Computed values

* EtI adsorbed on dried amorphous SiO2, with strained, exposed Si and 1.4 free OH per nm², coverage 0.69 per nm², intact: RPBE-D3//r²SCAN+rVV10 (remark: the same calculation in r2SCAN+rVV10 missed its lab check; one small patch, and a learned potential made the glass; the surface is metastable, as it has a lower form) adsorption energy (negative if bound) -0.62 eV